Computed values

r2SCAN ΔSCF on r2SCAN+rVV10 geometries run on amorphous Al2O3 surface with F at an areal density of 7.2 atoms/nm², surface Al atom (bonded to 3 O and F, and to F of the adsorbate; 3.2 Å below the adsorbate-free surface's top heavy atom) beside reacted XeF2 (split into Xe (with no bond to the surface) and 2 × F (on Al)), θ = 0.90 nm⁻² (remark: its lab check passed, but had no case like this; one small patch, and a learned potential made the glass; the surface is metastable, as it has a lower form; its calibration, in a metal, may not carry over; other products may be lower) finished: Al 2p3/2 core-level binding energy (CLBE, from the surface's pre-adsorption vacuum level, aligned to one measured peak) = 82.21 eV
PBEsol ΔSCF on r2SCAN+rVV10 geometries run on bare NiAl(110) surface, surface Al atom (bonded to 6 Ni and 4 Al, and to C of the adsorbate; level with the adsorbate-free surface's top heavy atom; one of 2 alike) beside intact adsorbed CF, θ = 1.08 nm⁻² (remark: its lab check passed, but had no case like this; its calibration, in a metal, may not carry over; at best metastable, as a reacted form is lower) finished: Al 2p3/2 core-electron binding energy (CEBE) from EF on a scale anchored to one measured line = 72.59 eV